Computed values

Q: What does evGW0@r2SCAN give for Mg3ZnCd2S4Se2 (P1)?
A: The theoretical bandgap is 3.82 eV.

Task: estimate the rSCAN result for Fe2B (I4/mcm) (at 1.5 GPa).
Answer: net magnetic moment μ 1.55 μ_B/atom
Measurements on Fe2B (CuAl2 type, I4/mcm) at ambient pressure find a saturation moment per atom of 1.27 μB.